First-principles data

GFN1-xTB (tight binding) gives GeSn11 (P31m) (+1.5% shear strain between [0001] and [1-100]) a ΔE vs. the undeformed cell of 0.403 meV atom⁻¹ and a shear stress of 0.253 GPa.

DFT-PBEsol gives monoclinic Pb3Hg2S2Te3 (Cm) (+1.6% [010] uniaxial strain) a ΔE vs. the undeformed cell of 0.791 meV atom⁻¹ and a longitudinal stress in uniaxial tension (+) or compression (−) of 0.577 GPa.

EAM (force field) gives cubic TiTaFeCo (F-43m) (biaxial ε∥ = -1%, (001) plane) a ΔE vs. the undeformed cell of 0.504 meV atom⁻¹ and an average of the two in-plane principal stresses (tension taken as positive) of -0.555 GPa.

PET-OMAD-S (machine-learned potential) gives trigonal Na2BePbP2 (P3m1) (biaxial ε∥ = -1%, (0001) plane) a ΔE vs. the undeformed cell of 1.654 meV atom⁻¹ and an average of the two in-plane principal stresses (tension taken as positive) of -1.275 GPa.

PET-MAD-S 1.6 (machine-learned potential) gives tetragonal Ga5P2AsSb2 (I-4m2) ((001) in-plane biaxial strain of -3%, no out-of-plane cell relaxation) a ΔE vs. the undeformed cell of 20.55 meV atom⁻¹ and an average of the two in-plane principal stresses (tension taken as positive) of -4.884 GPa.

PET-OMAD-S (machine-learned potential) gives trigonal InAl3As2P2 (P3m1) ([11-20] axis strained by -1.5%, remaining dimensions unchanged) a ΔE vs. the undeformed cell of 1.982 meV atom⁻¹ and a longitudinal stress in uniaxial tension (+) or compression (−) of -1.857 GPa.

SevenNet-l3i5 (machine-learned potential) gives rhombohedral Pb4GeS2Se3 (R-3m) (biaxial ε∥ = -0.5%, (11-20) plane) a ΔE vs. the undeformed cell of 0.374 meV atom⁻¹ and an average of the two in-plane principal stresses (tension taken as positive) of -0.440 GPa.

DFT-PBEsol gives hexagonal Hf6NiGa2 (P-62m) (-1% [0001] uniaxial strain) (remark: doubtful) a ΔE vs. the undeformed cell of 0.992 meV atom⁻¹.

PET-OMat-S (machine-learned potential) predicts that monoclinic SnGe4Si7 (Cm) ((010) in-plane biaxial strain of -3%, no out-of-plane cell relaxation) has a ΔE vs. the undeformed cell of 24.18 meV atom⁻¹ and an average of the two in-plane principal stresses (tension taken as positive) of -6.031 GPa.

DFT-PBEsol gives orthorhombic WMoRu5Ag (Amm2) (biaxial ε∥ = +0.8%, (001) plane) a ΔE vs. the undeformed cell of 2.919 meV atom⁻¹ and an average of the two in-plane principal stresses (tension taken as positive) of 4.338 GPa.

DFT-r2SCAN predicts that cubic KTaO3 (biaxial ε∥ = +1%, (110) plane) has a ΔE vs. the undeformed cell of 3.053 meV atom⁻¹ and an average of the two in-plane principal stresses (tension taken as positive) of 4.069 GPa.

PET-OMat-S (machine-learned potential) predicts that tetragonal La4ZnCdAs8 (I-42m) (+0.5% [100] uniaxial strain) has a ΔE vs. the undeformed cell of 0.214 meV atom⁻¹ and a longitudinal stress in uniaxial tension (+) or compression (−) of 0.524 GPa.